Simulation summary

According to GGA-PBEsol, a neutral nitrogen vacancy defect (Vac_N) (site 4 of 7) in InGa₂Al₄N₇ (R3m) (pure-element reservoirs, 42-atom supercell) has a formation energy of 4.5 eV.
At the PBEsol+D3(BJ) level, a neutral oxygen vacancy defect (Vac_O) (site 2 of 2) in Mg₂AlBiO₆ (R3) (pure-element reservoirs, 40-atom supercell) (remark: doubtful: it includes the strain energy of another functional's geometry) shows a formation energy of 2.1 eV.
According to MACE-MPA-0 (machine-learned potential), a neutral yttrium vacancy defect (Vac_Y) in Mg₃Y₃Pt₂Cu (P31m) (pure-element reservoirs, 27-atom supercell) has a formation energy of 2.8 eV.
At the optB88-vdW level, a neutral nickel-on-indium antisite (Ni_In) in Ti₂Pd₂Ni₂InAl (P4̄m2) (pure-element reservoirs, 32-atom supercell) (remark: doubtful: it includes the strain energy of another functional's geometry) shows a formation energy of 0.3 eV.
According to r²SCAN+rVV10, a neutral Ne interstitial in Ag2ZnSnS2Te2 (Fmm2) (32-atom cell, from the pure elements) has a formation energy of 0.9 eV.
According to HSE, a neutral Bi-on-Te antisite in La3Bi2Te (P-3m1) (24-atom cell, from the pure elements) (remark: doubtful: it includes the strain energy of another functional's geometry) has a formation energy of 0.9 eV.
At the MACE-MPA-0 (machine-learned potential) level, a neutral oxygen vacancy defect (Vac_O) in Zr₄O (Pm3̄m) (O-rich limit, 40-atom supercell) shows a formation energy of 6.2 eV.
According to r²SCAN, a neutral Tl-on-At antisite in TlAt (Fm-3m) (32-atom cell, Tl-rich) (remark: doubtful: the cell's symmetry or starting geometry may have kept it from a lower structure) has a formation energy of 1.8 eV.